1. a shorted capacitor of polar (Pca21) Hf0.5Zr0.5O2 (001) between RuAl(110) electrodes, 8 cation planes thick, ordered alloy, CsCl-type RuAl strained to fit the film, abrupt single-domain model, polarization counted from cubic fluorite, with 1/2 O removed for each outermost cation at its top interface, polarized away from the top interface: PBEsol on r²SCAN+rVV10 geometries (remark: not checked against measurements) Δ(E_CBM − E_F) at the top interface relative to the stoichiometric termination -0.20 eV
2. short-circuited TiN(111)/Pca2_1-ZrO2(001)/TiN(111) heterostructure with each electrode terminated by its Ti plane, 8 cation planes thick, rock-salt TiN strained to fit the film, abrupt single-domain model, polarization counted from cubic fluorite, with 1/2 O removed and 1/2 N added for each outermost cation at its top interface, polarized toward the top interface: LDA on r²SCAN+rVV10 geometries (remark: not checked against measurements; a band edge is near the Fermi level in r2SCAN+rVV10, so carriers may spill into the film; electrons in the film probably pin an interface's barrier; a band edge is near the Fermi level in r2SCAN+rVV10, so carriers may spill into the film in the reference capacitor; electrons in the film probably pin an interface's barrier in the reference capacitor) Δ(E_CBM − E_F) at the top interface relative to the stoichiometric termination -0.06 eV
3. short-circuited Mo(110)/wurtzite Al0.67Sc0.33N(0001)/Mo(110) capacitor, 8 cation planes thick, ordered alloy with zigzag chains of the rarer cation, bcc Mo strained to fit the film, abrupt single-domain model, with Al in place of all the outermost cations at its top interface, polarized away from the top interface: r²SCAN+rVV10 (remark: not checked against measurements) Δ(E_CBM − E_F) at the top interface relative to the stoichiometric termination -0.07 eV
4. short-circuited Mo(110)/Hf0.5Zr0.5O2(001)/Mo(110) capacitor with a polar Pca2_1 film, 8 cation planes thick, ordered alloy, bcc Mo strained to fit the film, abrupt single-domain model, polarization counted from cubic fluorite, with Ta in place of all the outermost cations and 1/2 O added for each outermost cation at its top interface, polarized toward the top interface: PBEsol on r²SCAN+rVV10 geometries (remark: not checked against measurements) Δ(E_CBM − E_F) at the top interface relative to the stoichiometric termination -0.12 eV
5. short-circuited Mo(110)/ZrO2(001)/Mo(110) capacitor with a polar Pca2_1 film, 8 cation planes thick, bcc Mo strained to fit the film, abrupt single-domain model, polarization counted from cubic fluorite, with 1 O added for each outermost cation at its top interface, polarized away from the top interface: RPBE on r²SCAN+rVV10 geometries (remark: not checked against measurements) Δ(E_CBM − E_F) at the top interface relative to the stoichiometric termination 0.22 eV
6. short-circuited Pt(111)/Hf0.5Zr0.5O2(111)/Pt(111) capacitor with the film in the ferroelectric Pca2_1 phase, 6 cation planes thick, ordered alloy, fcc Pt strained to fit the film, abrupt single-domain model, polarization counted from cubic fluorite, with Ta in place of all the outermost cations and 1/2 O added for each outermost cation at its top interface, polarized away from the top interface: PBEsol on r²SCAN+rVV10 geometries (remark: not checked against measurements; an electrode reconstructed; an electrode reconstructed in the reference capacitor) Δ(E_CBM − E_F) at the top interface relative to the stoichiometric termination -0.51 eV
7. a shorted capacitor of polar (Pca21) Hf0.5Zr0.5O2 (001) between W(110) electrodes, 8 cation planes thick, ordered alloy, bcc W strained to fit the film, abrupt single-domain model, polarization counted from cubic fluorite, with 1/2 H added for each outermost cation at its top interface, polarized toward the top interface: PBEsol on r²SCAN+rVV10 geometries (remark: not checked against measurements) Δ(E_CBM − E_F) at the top interface relative to the stoichiometric termination -0.14 eV
8. short-circuited SrRuO3/PbTiO3/SrRuO3 (001) capacitor with a tetragonal P4mm film and SrO-terminated electrodes, 17 cation planes thick, ending in TiO2, cubic perovskite SrRuO3 strained to fit the film, abrupt single-domain model, with Nb in place of all the outermost cations at its top interface, polarized away from the top interface: LDA on r²SCAN+rVV10 geometries (remark: not checked against measurements; sensitive to the k-mesh; carriers spilled into the film in r2SCAN+rVV10, so barriers and fields reflect a pinned band edge, not the interface; electrons in the film probably pin an interface's barrier; sensitive to spin in the reference capacitor; a band edge is near the Fermi level in r2SCAN+rVV10, so carriers may spill into the film in the reference capacitor) Δ(E_CBM − E_F) at the top interface relative to the stoichiometric termination -0.90 eV
9. short-circuited TaN(111)/Pca2_1-Hf0.5Zr0.5O2(001)/TaN(111) heterostructure with each electrode terminated by its Ta plane, 8 cation planes thick, ordered alloy, rock-salt TaN strained to fit the film, abrupt single-domain model, polarization counted from cubic fluorite, with 1/2 H added for each outermost cation at its top interface, polarized toward the top interface: LDA on r²SCAN+rVV10 geometries (remark: not checked against measurements; an electrode reconstructed; an electrode reconstructed in the reference capacitor) Δ(E_CBM − E_F) at the top interface relative to the stoichiometric termination -0.72 eV